| Formula | Space group | Theory | Result |
|---|---|---|---|
| Pd5PbP (001) surface | P4/mmm | RPBE | RPBE adsorption energy of H -0.24 eV; RPBE adsorption energy of S -0.72 eV; RPBE adsorption energy of H relative to that of S 0.48 eV |
| Pt on Os(0001) at −1% strain and 170 °C | - | VASP (RPBE) | d-band center εd -2.56 eV; minimum exchange energy with the second layer 0.79 eV; E_ads(CO) -1.14 eV; M-CO stretch of top-site CO 480 1/cm; C–O stretching mode of atop-bound CO 2081 1/cm |
| SnF4 | I4/mmm | optB86b-vdW | magnetization M 0.00 μ_B/atom |
| Sr2PdAg | Amm2 | r²SCAN | magnetization M 0.00 μ_B/atom |
| InAs incorporating 47% GaAs and 10^20.11 zinc atoms per cm³, grown at 900 °C with anion share 0.65 under a hydrogen pressure of 10^−1 bar and subsequently heat-treated at 400 °C | - | VASP (PBEsol with hybrid band edges) | base-10 logarithm of the hole concentration per cm³ 19.89; thermal ionisation energy of the acceptor 0.0190 eV; supersaturation Δμ -0.103 eV |
| Th2RhC2 | I4/mmm | r²SCAN | theoretical VBM–CBM gap 0.00 eV |
| CsTi2Se3S | R-3m | PBE | E_form -1.28 eV/atom |
| fourfold vacancy beside Al in HfO2, 3 nm on 1.6 nm of SiO2 with a dipole of +0.4 V | - | HSE06 trap levels in multiphonon rate equations with Poisson's equation | log10 threshold voltage drift (mV) -0.383 |